First-principles data

- orthorhombic LaAgMgSe3 in Cmcm: r2SCAN+rVV10 ρ 6.10 g/cm^3, formation energy with respect to competing phases 83 meV per atom, crystal binding energy relative to isolated atoms 4.32 eV atom⁻¹
- hexagonal Mg2WSe5 in P-6m2: r2SCAN+rVV10 ρ 6.09 g/cm^3, formation energy with respect to competing phases 285 meV per atom, crystal binding energy relative to isolated atoms 3.88 eV atom⁻¹, electronic DOS g(EF) 0.40 per eV per atom
- monoclinic CrTiO4 in Cc: r2SCAN+U ρ 4.54 g/cm^3, electronic DOS g(EF) 0.087 per eV per atom
- cubic ScRhZnAl in F-43m: r2SCAN meta-GGA ρ 6.54 g/cm^3, crystal binding energy relative to isolated atoms 4.29 eV atom⁻¹, electronic DOS g(EF) 0.336 per eV per atom
- tetragonal Sr2Cu3Co2N3 in P4/nmm: r2SCAN meta-GGA ρ 5.89 g/cm^3, formation energy with respect to competing phases 206 meV per atom, crystal binding energy relative to isolated atoms 4.08 eV atom⁻¹, electronic DOS g(EF) 0.25 per eV per atom
- tetragonal Cu2NiWS5 in P-421m: r2SCAN+rVV10 ρ 4.90 g/cm^3, formation energy with respect to competing phases 77 meV per atom, crystal binding energy relative to isolated atoms 4.58 eV atom⁻¹, electronic DOS g(EF) 0.20 per eV per atom
- orthorhombic LaBiSnS5 in Pnma: r2SCAN+rVV10 ρ 5.65 g/cm^3, formation energy with respect to competing phases 30 meV per atom, crystal binding energy relative to isolated atoms 4.32 eV atom⁻¹
- triclinic LiCrHP2O7 in P-1: r2SCAN+U ρ 2.94 g/cm^3, formation energy with respect to competing phases 74 meV per atom